Simulation summary

tetragonal LaAgSb2 in P4/nmm, -2.4% biaxial strain in the (100) plane by DFT-r2SCAN (remark: doubtful) → mean density of states in a window of roughly ±0.2 eV centred on EF 0.235 states/eV per atom, E_strain 11.84 meV atom⁻¹